Crystal & System & Functional & N-Ga bond distance at the defect site [Å] & net integrated spin magnetization [μ_B] \\
\hline
MgO (magnesium oxide) & defect pair of Ga replacing Mg and N replacing O, q = 0, C_4v & r2SCAN meta-GGA & 1.918 & 0 \\